## InGaZnO4 (amorphous, low density, 4.75 g/cm³), Zn atom (with a share of the trapped electrons; neighbours O at 1.91, 2.00 and 2.12 Å; nearest metal In at 2.63 Å; 4.03 Å from the defect) at interstitial H (charge -1; as a hydroxyl; nearest metals Zn at 2.4 Å, In at 2.7 Å, Ga at 3.0 Å, Zn at 3.4 Å and Zn at 4.0 Å)
r²SCAN ΔSCF results
remark: not checked against measurements; a learned potential made the glass; metals trap two of the electrons, and in HSE06 such forms are almost never as stable as charge +1; includes a lasting rearrangement of the glass; without the cell's charged background, about 0.2 eV higher per unit of positive charge
core-level Zn 2p binding-energy shift (relative to its element's mean in the defect-free film): -0.07 eV